Computed values

Compound  Symmetry  Case  Method  Local magnetic moment on Ti [μB]
metallic rhodium  Fm-3m  point defect Ti(Rh), supercell size: 108 sites  DFT (r2SCAN)  0.00